Calculated properties

Calculations on tetragonal BiOBr with HSE06@PBE yield a calculated E_gap of 3.07 eV. Experiment gives BiOBr (P4/nmm) a band gap of 2.7 eV (matlockite, indirect, approximate value). With PBE, we obtain for Y₄PSe₃ (space group Pm-3m, #221) (remark: doubtful) a mean density of states in a window of roughly ±0.2 eV centred on EF of 0.481 states/eV per atom. With vdW-DF-cx, we obtain for CdMgSSe (space group P3m1, #156) a volume of 25.8 Å³ per atom. Calculations on WMoN₂ (tungsten molybdenum nitride) (space group Pmm2, #25) (biaxially strained by +3% in the (001) plane, cell otherwise fixed) with PBE (remark: without LO-TO splitting) yield a highest phonon wavenumber at q = 0 (without LO–TO splitting) of 537 cm-1.